First-principles data

Q: What does DFT (PBE) give for ordered Ge₁.₅Si₁.₅N₄ (Cc) (+1% biaxial strain in the (010) plane)?
A: The E(ε) − E(0) is 2.681 meV per atom and the mean biaxial stress (tension positive) is 3.672 GPa.

Task: estimate the MACE-MPA-0+D3(BJ) (machine-learned potential) result for In4 N1 P3 (R3m) (-2% uniaxial strain along [1-100]).
Answer: E(ε) − E(0) 2.360 meV per atom and uniaxial stress σ (positive in tension) -1.630 GPa

Task: estimate the rigid-ion Morse (force field) result for Ba2ZrTiO6 (P4/mmm) (-2.25% biaxial strain in the (001) plane, other dimensions held).
Answer: E(ε) − E(0) 19.34 meV per atom and mean biaxial stress (tension positive) -10.69 GPa

Q: What does MACE-MPA-0 (machine-learned potential) give for Cu7 In1 O4 (P2/m) (+1.5% biaxial strain in the (100) plane)?
A: The E(ε) − E(0) is 1.066 meV per atom and the mean biaxial stress (tension positive) is 0.794 GPa.

Q: What does CHGNet 0.3.0 (machine-learned potential) give for Ge2 Ir1 Ni3 Si2 (I4mm) (-3% uniaxial strain along [110], other dimensions held)?
A: The E(ε) − E(0) is 5.927 meV per atom and the uniaxial stress σ (positive in tension) is -5.085 GPa.

Q: What does PET-OMAD-S+D3(BJ) (machine-learned potential) give for Cl2 I2 Ta1 (Immm) (+6.75% shear strain between [010] and [100])?
A: The E(ε) − E(0) is 4.471 meV per atom and the shearing stress (τ) is 0.764 GPa.

Q: What does MACE-MPA-0 (machine-learned potential) give for ordered Sn₀.₃₇₅Si₀.₆₂₅ (R3m) (+0.8% biaxial strain in the (0001) plane)?
A: The E(ε) − E(0) is 1.280 meV per atom and the mean biaxial stress (tension positive) is 0.983 GPa.

Task: estimate the MACE-MPA-0 (machine-learned potential) result for Cl8 Hf3 Na2 (R3m) (+3% biaxial strain in the (11-20) plane).
Answer: E(ε) − E(0) 7.256 meV per atom and mean biaxial stress (tension positive) 1.472 GPa

Task: estimate the r2SCAN+SOC result for Ba1 Ca1 O6 Ti2 (Fm3̄m) (-0.75% biaxial strain in the (111) plane).
Answer: E(ε) − E(0) 1.696 meV per atom and mean biaxial stress (tension positive) -3.007 GPa

Task: estimate the PET-MAD-S 1.6 (machine-learned potential) result for Nb1 O8 Ta2 W1 (Imm2) (-0.8% biaxial strain in the (001) plane).
Answer: E(ε) − E(0) 1.886 meV per atom and mean biaxial stress (tension positive) -3.276 GPa

Task: estimate the DFT (PBE) result for perovskite CsCdF₃ (+3.6% uniaxial strain along [001]).
Answer: E(ε) − E(0) 4.784 meV per atom and uniaxial stress σ (positive in tension) 2.115 GPa

Task: estimate the PET-MAD-S 1.6+D3(BJ) (machine-learned potential) result for GeSiO4 (P321) (-1% uniaxial strain along [0001]).
Answer: E(ε) − E(0) 0.939 meV per atom and uniaxial stress σ (positive in tension) -1.859 GPa

Task: estimate the DFT (PBEsol) result for F1 O2 Ta1 (P4₂/mmc) (-1.6% biaxial strain in the (100) plane).
Answer: E(ε) − E(0) 15.43 meV per atom and mean biaxial stress (tension positive) -10.19 GPa

Task: estimate the PET-MAD-S 1.6 (machine-learned potential) result for PbSnSeTe (P4/mmm) (+3% uniaxial strain along [100], other dimensions held).
Answer: E(ε) − E(0) 5.802 meV per atom and uniaxial stress σ (positive in tension) 1.952 GPa

Q: What does PET-MAD-S 1.6 (machine-learned potential) give for ordered GaP₀.₅Sb₀.₅ (R3m) (-2.4% biaxial strain in the (11-20) plane)?
A: The E(ε) − E(0) is 12.36 meV per atom and the mean biaxial stress (tension positive) is -3.450 GPa.

Task: estimate the DFT (PBEsol) result for ordered Ga₁.₅Al₀.₅O₃ (Cm) (+3.6% uniaxial strain along [100]).
Answer: E(ε) − E(0) 6.082 meV per atom and uniaxial stress σ (positive in tension) 5.592 GPa

Task: estimate the r2SCAN+D3(BJ) result for berndtite (SnS₂) (P3̄m1) (-0.8% biaxial strain in the (0001) plane).
Answer: E(ε) − E(0) 1.615 meV per atom and mean biaxial stress (tension positive) -1.351 GPa

Task: estimate the PET-MAD-S 1.6+D3(BJ) (machine-learned potential) result for ordered In₀.₈Ga₀.₂As (Imm2) (+2.25% shear strain between [010] and [100]).
Answer: E(ε) − E(0) 0.751 meV per atom and shearing stress (τ) 0.390 GPa

Task: estimate the GFN1-xTB (tight binding) result for ordered Sn₀.₂₅Si₀.₂₅Ge₀.₅ (I4̄2d) (-3% biaxial strain in the (001) plane, other dimensions held).
Answer: E(ε) − E(0) 25.01 meV per atom and mean biaxial stress (tension positive) -5.691 GPa

Task: estimate the DFT (PBEsol) result for a 2D sheet of Cl1 P1 W1 (+2% biaxial strain in its plane).
Answer: E(ε) − E(0) 8.911 meV per atom and mean in-plane stress (σxx + σyy)/2 (negative in compression) 2.588 N/m

Task: estimate the PBEsol+U result for BaZnOS (Cmcm) (-3% uniaxial strain along [100]).
Answer: E(ε) − E(0) 5.886 meV per atom and uniaxial stress σ (positive in tension) -3.325 GPa

Task: estimate the MACE-MPA-0 (machine-learned potential) result for ordered Mg₀.₄Zn₀.₆O (Cm) (+2.4% biaxial strain in the (001) plane).
Answer: E(ε) − E(0) 5.988 meV per atom and mean biaxial stress (tension positive) 3.159 GPa

Q: What does rigid-ion Morse (force field) give for Fe2 O3 (R3̄c) (+1.6% biaxial strain in the (0001) plane)?
A: The E(ε) − E(0) is 6.030 meV per atom and the mean biaxial stress (tension positive) is 6.241 GPa.

Task: estimate the rev-vdW-DF2 result for Al1 Cs2 Ga1 S4 (C2) (+2.4% biaxial strain in the (001) plane, other dimensions held).
Answer: E(ε) − E(0) 3.205 meV per atom and mean biaxial stress (tension positive) 0.727 GPa